First-principles data

DFT (r2SCAN) gives tetragonal Pt₂Sn (space group I4/mmm) a zz component of the Sn electric-field-gradient tensor in its principal axis system of -10.2 ×10²¹ V/m² and a (V_xx − V_yy)/V_zz at the Sn site of 0.00.

DFT (r2SCAN) gives monoclinic Mg₄In₂Ga₃ (space group C2/m) a zz component of the In electric-field-gradient tensor in its principal axis system of -7.25 ×10²¹ V/m², a (V_xx − V_yy)/V_zz at the In site of 0.70, a magnitude of e²qQ/h at the In site of 135 MHz and a highest nuclear quadrupole resonance frequency of indium of 21.6 MHz.

DFT (r2SCAN) predicts that monoclinic Cu₃Ag (space group C2/m) has a zz component of the Ag electric-field-gradient tensor in its principal axis system of 1.22 ×10²¹ V/m² and a (V_xx − V_yy)/V_zz at the Ag site of 0.60.

DFT (r2SCAN) predicts that hexagonal TiMo₂GaC₂ (space group P6₃/mmc) has a zz component of the Ti electric-field-gradient tensor in its principal axis system of 1.05 ×10²¹ V/m², a (V_xx − V_yy)/V_zz at the Ti site of 0.00, a magnitude of e²qQ/h at the Ti site of 6.25 MHz, a highest nuclear quadrupole resonance frequency of titanium of 1.34 MHz, a zz component of the Mo electric-field-gradient tensor in its principal axis system of 1.89 ×10²¹ V/m² and a (V_xx − V_yy)/V_zz at the Mo site of 0.00.